Calculated properties

Compound  Symmetry  System  Functional  Remark  Result  lab value
rhombohedral CaGe(BO$_{3}$)$_{2}$  R$\bar{3}$, rhombohedral  -  a fit to the RPA's screening (on r2SCAN's bands)  -  screening wave vector 1.49 Å⁻¹  -
hexagonal LaIr$_{3}$Ge$_{2}$  P6/mmm, hexagonal  -  r²SCAN  -  average volume per atom 18 Å³ per atom  -
kesterite-type Cu$_{2}$ZnSnS$_{4}$(213) surface  -  -  r²SCAN  may be polar  γ$_{surf}$ 0.6 J/m^2  -
orthorhombic Ca$_{3}$Rh$_{2}$Bi$_{3}$  Cmcm, orthorhombic  -  r²SCAN  -  γ (most stable face and termination) 0.45 J/m^2; Φ (lowest-energy face, lowest-energy termination) 3.69 eV  -
orthorhombic HgZn$_{3}$Se$_{4}$  Pmn2$_{1}$, orthorhombic  Se-site As (As$_{Se}$)  r2SCAN+rVV10, against HSE06's band edges  -  acceptor ionization energy 0.39 eV; deepest defect energy level (above the VBM or below the CBM, whichever is closer) 0.39 eV  -
orthorhombic MgSnO$_{3}$  Cmcm, orthorhombic  -  HSE06  -  computed E$_{g}$^dir 3.84 eV; computed fundamental gap including spin–orbit effects 3.77 eV  MgSnO3 (phase not stated): optical gap 3.38 eV (film, direct allowed, spray-deposited from 1:1 Mg:Sn solution, annealed at 500 C, Tauc plot)
V4GaC2  Cmcm  compare: mixture  RPBE  -  electronic band gap from the Hammer–Hansen–Nørskov (RPBE) functional 0.00 eV  -
tetragonal TaRh(101) surface  P4/mmm, tetragonal  -  PBEsol  -  γ$_{surf}$ 2.6 J/m^2  -
Ba2Zn2(PO4)2(SeO3)  P21/c  -  r²SCAN  -  G-modulus 27 GPa; E-modulus 70 GPa  -
orthorhombic W$_{2}$B$_{3}$  Cmcm, orthorhombic  -  r²SCAN  -  theoretical density 14.17 g cm⁻³; E$_{coh}$ 7.09 eV atom⁻¹; density of states at the Fermi level 0.354 per eV per atom  -
tetragonal Ca$_{2}$NiScPO$_{3}$  P4/nmm, tetragonal  -  r²SCAN  -  magnetic moment 0.0 Bohr magnetons per atom  -
iridarsenite (IrAs$_{2}$)  -  -  r²SCAN  -  computed bandgap energy 0.9 eV  optical gap 1.0 eV (arsenopyrite type, powder, 298 K, approximate value, diffuse reflectance)